Computed values

r2SCAN+SOC predicts that Sn substituting for Bi in IrBiS (Pca21) (1 in 8) (remark: doubtful: it includes the strain energy of another functional's geometry) has a ΔE_sub of -0.17 eV.

r2SCAN+rVV10 gives a Cd dopant on a Mg site in MgHfIr2 (P4/mmm, no. 123) (1 in every 8 substituted) a ΔE_sub of 1.06 eV.

MACE-MPA-0 (machine-learned potential) gives a Li dopant on an Ag site (next to 8 Ag and 4 Ga) in Ag6GaAl (P4/mmm, no. 123) (1 in every 24 substituted) a ΔE_sub of -0.71 eV.

DFT (LDA) gives a Bi dopant on an Ag site (site 2 of 2) in Ag3PSe4 (Pmn2_1, no. 31) (1 in every 12 substituted) (remark: doubtful: it includes the strain energy of another functional's geometry) a ΔE_sub of 0.57 eV.

BEEF-vdW predicts that a Pt dopant on an Ir site in Cr3Ir (Pm-3n, no. 223) (1 in every 8 substituted) has a ΔE_sub of 0.31 eV.

DFT-r2SCAN predicts that a Sn dopant on a Cr site (site 2 of 2) in RhCr3S6 (R-3, no. 148) (1 in every 9 substituted) (remark: doubtful: it includes the strain energy of another functional's geometry) has a ΔE_sub of 1.99 eV.

DFT-PBEsol gives a Pb dopant on a Li site (next to 1 As, 3 Li and 2 Sb) in Cs2Li4AsSb (Pmm2, no. 25) (1 in every 16 substituted) (remark: doubtful) a ΔE_sub of 1.44 eV.

DFT-HSE06 predicts that a Ta dopant on a Hf site in Y2HfO5 (C2/c, no. 15) (1 in every 4 substituted) has a ΔE_sub of 3.09 eV.

SCAN+rVV10 gives a Pt dopant on an Au site in Heusler ZrAu2In (Fm-3m, no. 225) (1 in every 16 substituted) (remark: doubtful: it includes the strain energy of another functional's geometry) a ΔE_sub of -0.90 eV.

DFT-r2SCAN gives a Bi dopant on a Ti site (14-fold site) in Ti2Ni (Fd-3m, no. 227) (1 in every 16 substituted) a ΔE_sub of 0.21 eV.

DFT-HSE06 predicts that a Pt dopant on a W site in BaWO4 (C2/c, no. 15) (1 in every 4 substituted) has a ΔE_sub of 11.25 eV.

PET-OMat-S (machine-learned potential) predicts that Mn substituting for Ir (10-fold site) in ZrIrSn (P-62c) (1 in 12) has a ΔE_sub of 1.81 eV.

N12 predicts that a Te dopant on a Ta site in M-type LuTaO4 (1 in every 4 substituted) (remark: doubtful: it includes the strain energy of another functional's geometry) has a ΔE_sub of 7.24 eV.

DFT-r2SCAN predicts that a Ni dopant on a Cu site in AuCuGa2O4 (P-6m2, no. 187) (1 in every 4 substituted) has a ΔE_sub of 0.59 eV.

HSE06+D3(BJ) predicts that a Se dopant on an As site in TeAsI (C2/m, no. 12) (1 in every 12 substituted) (remark: doubtful) has a ΔE_sub of 1.12 eV.

DFT-r2SCAN gives In substituting for Al (site 1 of 2) in Al4Zr2C5 (C2/m) (1 in 12) a ΔE_sub of 3.10 eV.

MACE-MPA-0 (machine-learned potential) gives a Cs dopant on a K site (site 2 of 2) in K2Cu2GeS4 (P2/c, no. 13) (1 in every 8 substituted) a ΔE_sub of 0.15 eV.

rev-vdW-DF2 gives an As dopant on a N site (next to 2 Ga and 2 In) in In2Ga2AlN5 (Cm, no. 8) (1 in every 25 substituted) (remark: doubtful: it includes the strain energy of another functional's geometry) a ΔE_sub of 2.57 eV.

DFT-HSE06 gives a Nb dopant on a Sc site (next to 4 Ga, 3 Pd and 1 Rh) in Sc4RhPdGa2 (R-3m, no. 166) (1 in every 16 substituted) a ΔE_sub of 1.15 eV.

OFR2 predicts that a Fe dopant on a Mn site in MnNi3 (P6_3/mmc, no. 194) (1 in every 6 substituted) (remark: doubtful: it includes the strain energy of another functional's geometry) has a ΔE_sub of 0.04 eV.

r2SCAN+rVV10+SOC predicts that Bi substituting for Te (next to 2 Cd and 2 Zn) in CdZn3Te4 (P-4m2) (1 in 16) (remark: doubtful) has a ΔE_sub of 1.80 eV.

DFT-r2SCAN gives a La dopant on a Hf site in HfSi2C3 (Imm2, no. 44) (1 in every 9 substituted) a ΔE_sub of 2.80 eV.

optPBE-vdW predicts that a Ge dopant on a Ga site in InGaAl2O6 (R3m, no. 160) (1 in every 4 substituted) (remark: doubtful: it includes the strain energy of another functional's geometry) has a ΔE_sub of 2.17 eV.

DFT-PBEsol predicts that an Y dopant on a vanadium site in zircon-type ScVO4 (1 in every 6 substituted) has a ΔE_sub of 2.87 eV.

DFT-r2SCAN gives a Sb dopant on a Sn site (site 2 of 2) in CaPd12Sn3 (P4/mmm, no. 123) (1 in every 6 substituted) a ΔE_sub of 0.30 eV.

DFT-PBEsol gives an Ir dopant on a Co site (8-fold site) in Co3Cu2Al8 (Cmmm, no. 65) (1 in every 6 substituted) a ΔE_sub of -0.89 eV.

PET-OMat-S (machine-learned potential) gives a Sn dopant on a Mg site (next to 10 Mg and 2 Ni) in Mg5Ni (P-62m, no. 189) (1 in every 30 substituted) a ΔE_sub of -0.55 eV.

DFT-r2SCAN gives a S dopant on an O site (site 2 of 4) in FeNbO4 (C2/m, no. 12) (1 in every 24 substituted) (remark: not the ground state; doubtful: two programs disagree under PBEsol) a ΔE_sub of 3.50 eV.

r2SCAN+rVV10 gives Fe substituting for Ge in Cu2CdGeSe2Te2 (C2) (1 in 4) a ΔE_sub of 0.33 eV.

WC gives a Ca dopant on a Rb site in Rb2HfF6 (P-3m1, no. 164) (1 in every 6 substituted) (remark: doubtful: it includes the strain energy of another functional's geometry) a ΔE_sub of 1.18 eV.

optPBE-vdW gives a Hf dopant on a Ca site in CaZnIn5 (P4/mmm, no. 123) (1 in every 4 substituted) (remark: doubtful: it includes the strain energy of another functional's geometry) a ΔE_sub of 1.81 eV.

r2SCAN+rVV10 predicts that a Mo dopant on a Ge site (next to 3 Co and 6 Ti) in TiCoGe (P31m, no. 157) (1 in every 9 substituted) (remark: doubtful) has a ΔE_sub of 3.57 eV.